With r2SCAN+rVV10, we obtain for one Ar atom in Nb2O5 with an amorphous structure (at the saddle point of the hop through one cell's limiting aperture, a ring window of 6 Nb and 6 O atoms, centered 2.04 Å from the closest atom of the undeformed glass, nearest contact Ar–O 2.71 Å) (remark: a learned potential made the glass; bonds of the glass change) an Ar Bader charge of -0.01 e, a displacement of the most displaced atom of the amorphous host of 0.81 angstrom and an energy cost of deforming the glass of 0.36 eV.